DFT results

1. NaCl-type CaTe: PET-MAD-S 1.6 (machine-learned potential) polycrystalline shear modulus in the Voigt-Reuss-Hill approximation 26.51 GPa, isotropic Young's modulus in the Voigt–Reuss–Hill (VRH) scheme 65.25 GPa, elastic stiffness c11 89.06 GPa, elastic stiffness c12 16.06 GPa, elastic stiffness c44 21.35 GPa, Poisson's ratio (Voigt–Reuss–Hill average) 0.231
2. TeSe₅ (C2): PBEsol polycrystalline shear modulus in the Voigt-Reuss-Hill approximation 19.82 GPa, isotropic Young's modulus in the Voigt–Reuss–Hill (VRH) scheme 49.27 GPa, Poisson's ratio (Voigt–Reuss–Hill average) 0.243, longitudinal wave speed c_L in a polycrystal 3.188 km s⁻¹, polycrystalline transverse sound velocity 1.857 km s⁻¹
3. In₂SeS (P6₃mc): PET-OMat-S+D3(BJ) (machine-learned potential) polycrystalline shear modulus in the Voigt-Reuss-Hill approximation 15.50 GPa, isotropic Young's modulus in the Voigt–Reuss–Hill (VRH) scheme 40.07 GPa, elastic stiffness c11 71.55 GPa, elastic stiffness c12 28.06 GPa, elastic stiffness c13 16.31 GPa, elastic stiffness c33 40.46 GPa
4. Sn₂SSe₃ (P2₁/m): PET-OMAD-S+D3(BJ) (machine-learned potential) (remark: doubtful: it relaxed to a cell whose proportions differ from the given one's by over 8%) polycrystalline shear modulus in the Voigt-Reuss-Hill approximation 21.23 GPa, isotropic Young's modulus in the Voigt–Reuss–Hill (VRH) scheme 54.88 GPa, Poisson's ratio (Voigt–Reuss–Hill average) 0.293
5. L12 Ag₃Au (Pm-3m): EAM (force field) polycrystalline shear modulus in the Voigt-Reuss-Hill approximation 34.29 GPa, isotropic Young's modulus in the Voigt–Reuss–Hill (VRH) scheme 93.40 GPa, alloy formation energy referenced to the Fm-3m phases of gold and silver 10.36 meV atom⁻¹
6. SnSi₂CGe₂ (P3m1): PBEsol (remark: doubtful) polycrystalline shear modulus in the Voigt-Reuss-Hill approximation 59.26 GPa, isotropic Young's modulus in the Voigt–Reuss–Hill (VRH) scheme 146.0 GPa, elastic stiffness c11 178.4 GPa, elastic stiffness c12 50.12 GPa, elastic stiffness c13 38.82 GPa, elastic stiffness c33 204.1 GPa
7. BiSbSeTe₂ (P2₁/m): MACE-MPA-0+D3(BJ) (machine-learned potential) polycrystalline shear modulus in the Voigt-Reuss-Hill approximation 17.75 GPa, isotropic Young's modulus in the Voigt–Reuss–Hill (VRH) scheme 45.31 GPa, Poisson's ratio (Voigt–Reuss–Hill average) 0.277
8. Ni3Fe4Pd2Co3 (P321): PET-OMat-S (machine-learned potential) polycrystalline shear modulus in the Voigt-Reuss-Hill approximation 93.26 GPa, isotropic Young's modulus in the Voigt–Reuss–Hill (VRH) scheme 237.4 GPa, maximum phonon frequency at Γ (simulation cell) 292.0 1/cm, energy of mixing ΔE_mix (reference states: NiFe₂Co and NiPd₂Co, both in space group P-6m2) -24.98 meV atom⁻¹
9. La₂YS₃ (Immm): PET-OMAD-S (machine-learned potential) polycrystalline shear modulus in the Voigt-Reuss-Hill approximation 31.31 GPa, isotropic Young's modulus in the Voigt–Reuss–Hill (VRH) scheme 84.48 GPa, maximum phonon frequency at Γ (simulation cell) 263.9 1/cm, energy of mixing ΔE_mix (reference states: LaS and YS, both in space group Fm-3m) 17.82 meV atom⁻¹, Poisson's ratio (Voigt–Reuss–Hill average) 0.349, longitudinal wave speed c_L in a polycrystal 4.928 km s⁻¹
10. AgPt3Au2 (C2): PET-OMat-S (machine-learned potential) polycrystalline shear modulus in the Voigt-Reuss-Hill approximation 36.74 GPa, isotropic Young's modulus in the Voigt–Reuss–Hill (VRH) scheme 103.0 GPa, maximum phonon frequency at Γ (simulation cell) 176.0 1/cm, energy of mixing ΔE_mix (reference states: Ag₂Au and Pt₂Au, both in space group C2/c) -10.45 meV atom⁻¹, Poisson's ratio (Voigt–Reuss–Hill average) 0.401, longitudinal wave speed c_L in a polycrystal 3.509 km s⁻¹
11. LaYNb₂O₈ (C2): MACE-MPA-0+D3(BJ) (machine-learned potential) polycrystalline shear modulus in the Voigt-Reuss-Hill approximation 54.77 GPa, isotropic Young's modulus in the Voigt–Reuss–Hill (VRH) scheme 144.1 GPa
12. In₅GaAs₄N₂ (P1): MACE-MPA-0 (machine-learned potential) polycrystalline shear modulus in the Voigt-Reuss-Hill approximation 26.48 GPa, isotropic Young's modulus in the Voigt–Reuss–Hill (VRH) scheme 70.26 GPa, maximum phonon frequency at Γ (simulation cell) 450.8 1/cm, energy of mixing ΔE_mix (reference states: In₅GaAs₆ and In₅GaN₆, both in space group Cm) 76.55 meV atom⁻¹, Poisson's ratio (Voigt–Reuss–Hill average) 0.327, Vickers hardness H_V from an empirical formula 3.998 GPa
13. Cd₆Te₅Se (Cm): Stillinger-Weber (force field) polycrystalline shear modulus in the Voigt-Reuss-Hill approximation 21.29 GPa, isotropic Young's modulus in the Voigt–Reuss–Hill (VRH) scheme 55.04 GPa, maximum phonon frequency at Γ (simulation cell) 229.6 1/cm
14. TaTi₅C₄Si₂ (P3m1): PET-OMAD-S (machine-learned potential) polycrystalline shear modulus in the Voigt-Reuss-Hill approximation 128.1 GPa, isotropic Young's modulus in the Voigt–Reuss–Hill (VRH) scheme 313.4 GPa, elastic stiffness c11 328.3 GPa, elastic stiffness c12 102.7 GPa, elastic stiffness c13 125.6 GPa, elastic stiffness c33 334.9 GPa
15. Cu2WP2Cl2 (Fmm2): SevenNet-0+D3(BJ) (machine-learned potential) polycrystalline shear modulus in the Voigt-Reuss-Hill approximation 13.83 GPa, isotropic Young's modulus in the Voigt–Reuss–Hill (VRH) scheme 34.74 GPa, Poisson's ratio (Voigt–Reuss–Hill average) 0.256
16. Pt₆Li₃Pd (Pm): PET-OMat-S (machine-learned potential) polycrystalline shear modulus in the Voigt-Reuss-Hill approximation 64.25 GPa, isotropic Young's modulus in the Voigt–Reuss–Hill (VRH) scheme 168.5 GPa, maximum phonon frequency at Γ (simulation cell) 449.0 1/cm, energy of mixing ΔE_mix (reference states: Pt₃Pd₂ and Pt₃Li₂, both in space group R-3m) -19.75 meV atom⁻¹
17. SnSi₅ (P2₁/m): PBEsol polycrystalline shear modulus in the Voigt-Reuss-Hill approximation 51.58 GPa, isotropic Young's modulus in the Voigt–Reuss–Hill (VRH) scheme 127.8 GPa, maximum phonon frequency at Γ (simulation cell) 497.9 1/cm, Poisson's ratio (Voigt–Reuss–Hill average) 0.239, Vickers hardness H_V from an empirical formula 7.789 GPa, longitudinal wave speed c_L in a polycrystal 6.813 km s⁻¹
18. BiInSb₄Te₉ (Cm): PET-MAD-S 1.6+D3(BJ) (machine-learned potential) polycrystalline shear modulus in the Voigt-Reuss-Hill approximation 16.98 GPa, isotropic Young's modulus in the Voigt–Reuss–Hill (VRH) scheme 42.80 GPa
19. CdZnAlGa₃O₈ (Cm): MACE-MPA-0 (machine-learned potential) polycrystalline shear modulus in the Voigt-Reuss-Hill approximation 71.02 GPa, isotropic Young's modulus in the Voigt–Reuss–Hill (VRH) scheme 187.4 GPa, maximum phonon frequency at Γ (simulation cell) 667.2 1/cm, energy of mixing ΔE_mix (reference states: CdZnGa₄O₈ and CdZnAl₄O₈, both in space group C2/m) 8.243 meV atom⁻¹
20. Mg₃InPt₄Zn₄ (Pmm2): PET-MAD-S 1.6 (machine-learned potential) polycrystalline shear modulus in the Voigt-Reuss-Hill approximation 54.26 GPa, isotropic Young's modulus in the Voigt–Reuss–Hill (VRH) scheme 140.8 GPa, maximum phonon frequency at Γ (simulation cell) 305.1 1/cm, energy of mixing ΔE_mix (reference states: MgPtZn and InPtZn, both in space group Imma) -16.41 meV atom⁻¹
21. YScN2 (P3m1): SevenNet-0 (machine-learned potential) polycrystalline shear modulus in the Voigt-Reuss-Hill approximation 100.5 GPa, isotropic Young's modulus in the Voigt–Reuss–Hill (VRH) scheme 254.2 GPa, elastic stiffness c11 312.7 GPa, elastic stiffness c12 118.9 GPa, elastic stiffness c13 112.1 GPa, elastic stiffness c33 315.3 GPa
22. zincblende InN: PBE polycrystalline shear modulus in the Voigt-Reuss-Hill approximation 51.70 GPa, isotropic Young's modulus in the Voigt–Reuss–Hill (VRH) scheme 135.8 GPa, elastic stiffness c11 159.3 GPa, elastic stiffness c12 102.6 GPa, elastic stiffness c44 77.24 GPa, Poisson's ratio (Voigt–Reuss–Hill average) 0.314
23. Al₃InP₄ (P-43m): GFN1-xTB (tight binding) polycrystalline shear modulus in the Voigt-Reuss-Hill approximation 31.21 GPa, isotropic Young's modulus in the Voigt–Reuss–Hill (VRH) scheme 81.42 GPa, energy of mixing ΔE_mix (reference states: AlP and InP, both in space group F-43m) -133.0 meV atom⁻¹, Poisson's ratio (Voigt–Reuss–Hill average) 0.304, Vickers hardness H_V from an empirical formula 4.712 GPa, longitudinal wave speed c_L in a polycrystal 6.154 km s⁻¹
24. Si₃Ge₅ (P-43m): PBEsol polycrystalline shear modulus in the Voigt-Reuss-Hill approximation 55.19 GPa, isotropic Young's modulus in the Voigt–Reuss–Hill (VRH) scheme 133.9 GPa, Poisson's ratio (Voigt–Reuss–Hill average) 0.213, Vickers hardness H_V from an empirical formula 8.333 GPa, longitudinal wave speed c_L in a polycrystal 5.935 km s⁻¹, polycrystalline transverse sound velocity 3.583 km s⁻¹
25. Na3TlTe3 (Pm-3m): MACE-MPA-0 (machine-learned potential) polycrystalline shear modulus in the Voigt-Reuss-Hill approximation 8.21 GPa, isotropic Young's modulus in the Voigt–Reuss–Hill (VRH) scheme 21.98 GPa, elastic stiffness c11 44.83 GPa, elastic stiffness c12 11.70 GPa, elastic stiffness c44 4.91 GPa, maximum phonon frequency at Γ (simulation cell) 149.9 1/cm
26. W₂GeSi₃ (Aem2): MACE-MPA-0 (machine-learned potential) polycrystalline shear modulus in the Voigt-Reuss-Hill approximation 178.8 GPa, isotropic Young's modulus in the Voigt–Reuss–Hill (VRH) scheme 439.7 GPa, Poisson's ratio (Voigt–Reuss–Hill average) 0.230
27. WMo₂Si₆ (C222): PBEsol polycrystalline shear modulus in the Voigt-Reuss-Hill approximation 159.0 GPa, isotropic Young's modulus in the Voigt–Reuss–Hill (VRH) scheme 386.4 GPa, Poisson's ratio (Voigt–Reuss–Hill average) 0.215, longitudinal wave speed c_L in a polycrystal 7.607 km s⁻¹, polycrystalline transverse sound velocity 4.584 km s⁻¹, Debye temperature from elastic constants 637.4 K
28. Al6PAs2Sb3 (Pm): PET-OMat-S (machine-learned potential) polycrystalline shear modulus in the Voigt-Reuss-Hill approximation 34.32 GPa, isotropic Young's modulus in the Voigt–Reuss–Hill (VRH) scheme 86.11 GPa, maximum phonon frequency at Γ (simulation cell) 394.7 1/cm, Poisson's ratio (Voigt–Reuss–Hill average) 0.255, Vickers hardness H_V from an empirical formula 5.182 GPa, longitudinal wave speed c_L in a polycrystal 5.275 km s⁻¹
29. GeSnO₄ (Pmmm): SevenNet-0 (machine-learned potential) polycrystalline shear modulus in the Voigt-Reuss-Hill approximation 93.07 GPa, isotropic Young's modulus in the Voigt–Reuss–Hill (VRH) scheme 240.0 GPa
30. Zn2STe (P3m1): PET-MAD-S 1.6 (machine-learned potential) polycrystalline shear modulus in the Voigt-Reuss-Hill approximation 28.04 GPa, isotropic Young's modulus in the Voigt–Reuss–Hill (VRH) scheme 72.47 GPa, elastic stiffness c11 96.11 GPa, elastic stiffness c12 39.94 GPa, elastic stiffness c13 33.76 GPa, elastic stiffness c33 117.0 GPa
31. In3GaAl4P6As2 (Cm): PET-OMAD-S (machine-learned potential) polycrystalline shear modulus in the Voigt-Reuss-Hill approximation 34.35 GPa, isotropic Young's modulus in the Voigt–Reuss–Hill (VRH) scheme 88.80 GPa, maximum phonon frequency at Γ (simulation cell) 413.6 1/cm, energy of mixing ΔE_mix (reference states: Ga₂Al₂P₃As and In₂Al₂P₃As, both in space group Amm2) 7.109 meV atom⁻¹, Poisson's ratio (Voigt–Reuss–Hill average) 0.292, Vickers hardness H_V from an empirical formula 5.187 GPa
32. PdAuPb₄ (I422): PET-OMAD-S (machine-learned potential) polycrystalline shear modulus in the Voigt-Reuss-Hill approximation 15.25 GPa, isotropic Young's modulus in the Voigt–Reuss–Hill (VRH) scheme 42.40 GPa, maximum phonon frequency at Γ (simulation cell) 133.2 1/cm, Poisson's ratio (Voigt–Reuss–Hill average) 0.390, longitudinal wave speed c_L in a polycrystal 2.554 km s⁻¹, polycrystalline transverse sound velocity 1.084 km s⁻¹